Computed values

NiZrP2 in P4/nmm, (100) surface plane, 3.6 Å film
functional: AM05
remark: doubtful: it includes the strain energy of another functional's geometry
surface energy γ: 1.76 J/m^2

V2RhGa in I4/mmm, (100) surface plane, 6.2 Å film
functional: PET-OMat-S (machine-learned potential)
surface energy γ: 2.04 J/m^2